First-principles data

1. rhombohedral CaMgTe2 (R-3m), temp. 300 K: r2SCAN+rVV10 κ_lat 3.6 W/mK, κ_lat without phonon-isotope scattering 3.7 W/mK, lattice thermal conductivity at a grain size of 100 nm 2.5 W/mK, lattice contribution to the thermal diffusivity 2.6 mm²/s, isochoric volumetric heat capacity 1.38 MJ/(m³ K), heat-capacity-weighted relative anharmonic linewidth (% of phonon frequency) 3.9
2. tetragonal BaMnPF (P4/nmm), temp. 600 K: r²SCAN κ_L along a 4.0 W/mK, κ_L along b 4.0 W/mK, κ_ph ∥ c 2.2 W/mK
3. hexagonal Ce3AgGeS7 (P63), temp. 600 K: r²SCAN κ_L along a 0.79 W/mK, κ_L along b 0.79 W/mK, κ_ph ∥ c 1.4 W/mK
4. CaMgGeO4 (Pnma), at 300 K: r²SCAN κ_lat 6.8 W/mK, κ_lat without phonon-isotope scattering 6.9 W/mK, lattice thermal conductivity at a grain size of 100 nm 4.4 W/mK, lattice contribution to the thermal diffusivity 2.8 mm²/s, isochoric volumetric heat capacity 2.43 MJ/(m³ K), heat-capacity-weighted relative anharmonic linewidth (% of phonon frequency) 1.6